Computed values

Formula  System  Theory  Remark  Result
a-InGaZnO (In:Ga:Zn = 5:1:3)  O atom (bonded to 4 In; 3.83 Å from the defect) at interstitial H (charge +1; as a hydroxyl; nearest metals Zn at 2.3 Å, In at 2.6 Å, In at 2.7 Å, In at 2.7 Å and Zn at 3.0 Å)  LAK on r2SCAN geometries  such values missed their lab check; a learned potential made the glass  ¹⁷O quadrupole coupling C_Q (eQV_zz/h) 2.48 MHz
amorphous In-Ga-Zn oxide (In:Ga:Zn = 2:3:1)  O atom (bonded to 2 Ga and 1 Zn; 2.81 Å from the defect) at interstitial H (charge +1; as a hydroxyl; nearest metals Ga at 2.4 Å, In at 2.4 Å, Zn at 2.5 Å, Ga at 2.6 Å and Ga at 2.9 Å)  HSE06 on r2SCAN geometries  such values missed their lab check; a learned potential made the glass  ¹⁷O quadrupole coupling C_Q (eQV_zz/h) 4.47 MHz
amorphous Ga-Zn oxide (Ga:Zn = 5:1)  O atom (bonded to 2 Ga and 1 Zn at 1.86 to 2.04 Å) (the lower in coupling of 2 such), defect-free, quenched sample 2  r2SCAN with semicore states  such values missed their lab check; a learned potential made the glass  ¹⁷O quadrupole coupling C_Q (eQV_zz/h) 5.38 MHz
amorphous In-Zn oxide (In:Zn = 1:3)  O atom (bonded to 1 In and 3 Zn; 2.64 Å from the defect) at interstitial H (charge -1; as H on metal; nearest metals Zn at 1.7 Å, Zn at 1.7 Å, Zn at 2.6 Å, In at 3.0 Å and Zn at 3.1 Å)  r²SCAN  such values missed their lab check; a learned potential made the glass; usually not the lowest form at this charge; includes a lasting rearrangement of the glass  ¹⁷O quadrupole coupling C_Q (eQV_zz/h) 3.36 MHz; EFG asymmetry parameter η 0.42
a-InGaZnO (In:Ga:Zn = 2:1:1)  O atom (bonded to 3 In at 2.06 to 2.11 Å), defect-free, quenched sample 7  r²SCAN  such values missed their lab check; a learned potential made the glass  ¹⁷O quadrupole coupling C_Q (eQV_zz/h) 5.60 MHz; EFG asymmetry parameter η 0.40
amorphous InGaZnO4 cooled from the melt at 3 K/ps  O atom (bonded to 1 In and 3 Zn; 3.22 Å from the defect) at interstitial H (charge -1; as H on metal; nearest metals Zn at 1.8 Å, In at 2.0 Å, Zn at 2.1 Å, Ga at 3.1 Å and Ga at 3.4 Å)  LAK on r2SCAN geometries  such values missed their lab check; a learned potential made the glass; usually not the lowest form at this charge; includes a lasting rearrangement of the glass  ¹⁷O quadrupole coupling C_Q (eQV_zz/h) -0.94 MHz
Ga2O3 with an amorphous structure  O atom (bonded to 4 Ga; 2.96 Å from the defect) at an O vacancy holding one H (charge -1; as H on metal; the missing O was bonded to 3 Ga; nearest metals Ga at 1.6 Å, Ga at 1.6 Å, Ga at 2.1 Å, Ga at 3.3 Å and Ga at 3.4 Å)  r²SCAN  such values missed their lab check; a learned potential made the glass; metals trap two of the electrons, and in HSE06 such forms are almost never as stable as charge +1  ¹⁷O quadrupole coupling C_Q (eQV_zz/h) 1.28 MHz; EFG asymmetry parameter η 0.84
amorphous indium gallium oxide with an atomic In:Ga ratio of 1:1  O atom (bonded to 1 In and 2 Ga; 3.58 Å from the defect) at an O vacancy holding one H (charge +1; as H on metal; the missing O was bonded to 2 In and 1 Ga; nearest metals Ga at 1.7 Å, In at 2.1 Å, In at 2.8 Å, Ga at 3.1 Å and Ga at 3.2 Å)  r²SCAN  such values missed their lab check; a learned potential made the glass  ¹⁷O quadrupole coupling C_Q (eQV_zz/h) 4.47 MHz; EFG asymmetry parameter η 0.10
amorphous indium zinc oxide with an atomic In:Zn ratio of 5:1  O atom (bonded to 4 In; 3.10 Å from the defect) at interstitial H (charge +1; as a hydroxyl; nearest metals Zn at 2.2 Å, In at 2.5 Å, In at 2.5 Å, Zn at 2.7 Å and In at 2.8 Å)  HSE06 on r2SCAN geometries  such values missed their lab check; a learned potential made the glass  ¹⁷O quadrupole coupling C_Q (eQV_zz/h) 1.90 MHz
a-InGaZnO (In:Ga:Zn = 1:1:2)  O atom (bonded to 2 In and 2 Zn; 3.00 Å from the defect) at an O vacancy (charge +2; the missing O was bonded to 2 In and 2 Zn; nearest metals Zn at 2.1 Å, In at 2.1 Å, In at 2.5 Å, Zn at 2.7 Å and Zn at 3.3 Å)  r²SCAN  such values missed their lab check; a learned potential made the glass  ¹⁷O quadrupole coupling C_Q (eQV_zz/h) -1.73 MHz; EFG asymmetry parameter η 0.75
amorphous indium gallium oxide with an atomic In:Ga ratio of 1:2  O atom (bonded to 2 In and 1 Ga; to 2 In and 2 Ga without the defect; 3.83 Å from the defect) at an O vacancy holding one H (charge +1; as H on metal; the missing O was bonded to 2 In and 1 Ga; nearest metals Ga at 1.9 Å, In at 2.2 Å, In at 2.4 Å, Ga at 3.0 Å and Ga at 3.4 Å)  HSE06 on r2SCAN geometries  such values missed their lab check; a learned potential made the glass  ¹⁷O quadrupole coupling C_Q (eQV_zz/h) 4.18 MHz
amorphous In-Ga-Zn oxide (In:Ga:Zn = 3:1:2)  O atom (bonded to 1 In and 2 Ga; 2.75 Å from the defect) at an O vacancy holding one H (charge +1; as H on metal; the missing O was bonded to 4 In; nearest metals In at 2.1 Å, In at 2.3 Å, In at 2.3 Å, In at 2.5 Å and Ga at 3.5 Å)  HSE06 on r2SCAN geometries  such values missed their lab check; a learned potential made the glass  ¹⁷O quadrupole coupling C_Q (eQV_zz/h) 5.82 MHz
a-InGaZnO (In:Ga:Zn = 1:3:2)  O atom (bonded to 1 In, 2 Ga and 1 Zn; 3.75 Å from the defect) at an O vacancy holding one H (charge -1; as H on metal; the missing O was bonded to 2 In, 1 Ga and 1 Zn; nearest metals In at 2.0 Å, In at 2.2 Å, Ga at 2.2 Å, Zn at 2.3 Å and Ga at 3.5 Å)  HSE06 on r2SCAN geometries  such values missed their lab check; a learned potential made the glass; metals trap two of the electrons, and in HSE06 such forms are almost never as stable as charge +1  ¹⁷O quadrupole coupling C_Q (eQV_zz/h) -2.56 MHz
a-InGaZnO (In:Ga:Zn = 4:1:1)  O atom (bonded to 2 In and 1 Zn; to 3 In and 1 Zn without the defect; 2.56 Å from the defect) at interstitial H (charge -1; as H on metal; nearest metals In at 1.8 Å, In at 2.5 Å, In at 2.9 Å, Zn at 3.3 Å and Zn at 3.5 Å)  LAK on r2SCAN geometries  such values missed their lab check; a learned potential made the glass; usually not the lowest form at this charge; includes a lasting rearrangement of the glass  ¹⁷O quadrupole coupling C_Q (eQV_zz/h) -3.70 MHz
amorphous In-Zn oxide (In:Zn = 1:1)  O atom (bonded to 3 In and 1 Zn; 3.16 Å from the defect) at interstitial H (charge +1; as a hydroxyl; nearest metals Zn at 2.4 Å, In at 2.5 Å, Zn at 2.6 Å, In at 2.7 Å and Zn at 2.7 Å)  LAK on r2SCAN geometries  such values missed their lab check; a learned potential made the glass; includes a lasting rearrangement of the glass  ¹⁷O quadrupole coupling C_Q (eQV_zz/h) 1.64 MHz
In2O3 with an amorphous structure  O atom (bonded to 4 In; 3.48 Å from the defect) at interstitial H (charge +1; as a hydroxyl; nearest metals In at 2.5 Å, In at 2.6 Å, In at 2.7 Å, In at 2.7 Å and In at 2.7 Å)  HSE06 on r2SCAN geometries  such values missed their lab check; a learned potential made the glass  ¹⁷O quadrupole coupling C_Q (eQV_zz/h) -2.52 MHz
amorphous In-Ga oxide (In:Ga = 2:1)  O atom (bonded to 3 In and 1 Ga; 3.37 Å from the defect) at interstitial H (charge +1; as a hydroxyl; nearest metals Ga at 2.5 Å, Ga at 2.6 Å, Ga at 2.6 Å, In at 2.8 Å and In at 2.9 Å)  LAK on r2SCAN geometries  such values missed their lab check; a learned potential made the glass  ¹⁷O quadrupole coupling C_Q (eQV_zz/h) 2.42 MHz
a-InGaZnO (In:Ga:Zn = 1:4:1)  O atom (bonded to 2 In and 2 Ga; 3.52 Å from the defect) at interstitial H (charge +1; as a hydroxyl; nearest metals Ga at 2.4 Å, Ga at 2.5 Å, Ga at 2.6 Å, Ga at 2.6 Å and In at 2.7 Å)  LAK on r2SCAN geometries  such values missed their lab check; a learned potential made the glass  ¹⁷O quadrupole coupling C_Q (eQV_zz/h) 1.92 MHz
amorphous In-Ga-Zn oxide (In:Ga:Zn = 2:2:1)  O atom (bonded to 2 In and 1 Ga; 3.04 Å from the defect) at interstitial H (charge +1; as a hydroxyl; nearest metals Ga at 2.5 Å, Zn at 2.6 Å, In at 2.8 Å, In at 2.8 Å and In at 3.0 Å)  r²SCAN  such values missed their lab check; a learned potential made the glass  ¹⁷O quadrupole coupling C_Q (eQV_zz/h) 5.62 MHz; EFG asymmetry parameter η 0.67
a-InGaZnO (In:Ga:Zn = 3:1:1)  O atom (bonded to 2 In, 1 Ga and 1 Zn; 3.94 Å from the defect) at interstitial H (charge -1; as a hydroxyl; nearest metals In at 2.7 Å, In at 2.7 Å, In at 3.0 Å, In at 3.3 Å and In at 3.5 Å)  r²SCAN  such values missed their lab check; a learned potential made the glass; it may ionize in a larger cell; metals trap two of the electrons, and in HSE06 such forms are almost never as stable as charge +1  ¹⁷O quadrupole coupling C_Q (eQV_zz/h) 2.34 MHz; EFG asymmetry parameter η 0.44
amorphous indium zinc oxide with an atomic In:Zn ratio of 2:1  O atom (bonded to 2 In and 2 Zn; 3.28 Å from the defect) at interstitial H (charge -1; as H on metal; nearest metals Zn at 1.6 Å, Zn at 1.7 Å, In at 3.0 Å, Zn at 3.3 Å and In at 3.4 Å)  LAK on r2SCAN geometries  such values missed their lab check; a learned potential made the glass; usually not the lowest form at this charge  ¹⁷O quadrupole coupling C_Q (eQV_zz/h) 2.38 MHz
amorphous gallium zinc oxide with an atomic Ga:Zn ratio of 1:1  O atom (bonded to 3 Ga; 3.08 Å from the defect) at an O vacancy holding two H (charge 0; as two H on metals; the missing O was bonded to 2 Ga and 1 Zn; nearest metals Ga at 1.8 Å, Zn at 1.9 Å, Ga at 2.2 Å, Zn at 3.2 Å and Ga at 3.2 Å)  r²SCAN  such values missed their lab check; a learned potential made the glass  ¹⁷O quadrupole coupling C_Q (eQV_zz/h) 5.69 MHz; EFG asymmetry parameter η 0.35
amorphous In-Ga oxide (In:Ga = 3:1)  O atom (bonded to 3 In; 3.14 Å from the defect) at an O vacancy (charge 0; the missing O was bonded to 2 In and 2 Ga; nearest metals Ga at 1.8 Å, In at 1.9 Å, Ga at 2.2 Å, In at 2.7 Å and Ga at 3.3 Å)  r²SCAN  such values missed their lab check; a learned potential made the glass; it may ionize in a larger cell  ¹⁷O quadrupole coupling C_Q (eQV_zz/h) -3.51 MHz; EFG asymmetry parameter η 0.60
a-InGaZnO (In:Ga:Zn = 5:1:6)  O atom (bonded to 1 In, 1 Ga and 1 Zn; 3.00 Å from the defect) at an O vacancy holding one H (charge -1; as H on metal; the missing O was bonded to 1 In, 1 Ga and 1 Zn; nearest metals Ga at 1.6 Å, In at 2.2 Å, Zn at 2.9 Å, In at 3.3 Å and In at 3.5 Å)  LAK on r2SCAN geometries  such values missed their lab check; a learned potential made the glass; it may ionize in a larger cell; metals trap two of the electrons, and in HSE06 such forms are almost never as stable as charge +1  ¹⁷O quadrupole coupling C_Q (eQV_zz/h) 2.95 MHz